Computed values

compound  functional  result
the gas-phase silylation Ga(CH3)3 + SiHCl3 → Ga(SiCl3)(CH3)2 + CH4  ωB97X-D3(BJ)  d(Ga–Si) of the new bond in the first product 2.40 angstrom; Mayer bond order (MBO) of the newly formed Ga–Si bond in the first product 0.82; Hirshfeld charge of Ga in the first product 0.44 e; distance between the newly bonded H and C atoms in the second product 1.10 angstrom; second-product Mayer bond order for the newly created H–C bond 1.00
the gas-phase silylation GaF3 + SiH4 → Ga(SiH3)F2 + HF  ωB97X-D3(BJ)  d(Ga–Si) of the new bond in the first product 2.37 angstrom; Mayer bond order (MBO) of the newly formed Ga–Si bond in the first product 0.96; Hirshfeld charge of Ga in the first product 0.57 e; distance between the newly bonded H and F atoms in the second product 0.93 angstrom; second-product Mayer bond order for the newly created H–F bond 0.97